First-principles data

low-density a-InGaZnO4 model with ρ = 4.75 g·cm⁻³, Ga atom (bonded to 4 O; 3.63 Å from the defect) at interstitial H (charge +1; as a hydroxyl; nearest metals In at 2.5 Å, In at 2.5 Å, Zn at 2.6 Å, In at 2.7 Å and In at 2.7 Å) by HSE06 on r2SCAN geometries (remark: such values missed their lab check; a learned potential made the glass) => ⁷¹Ga QCC (C_Q) 22.3 MHz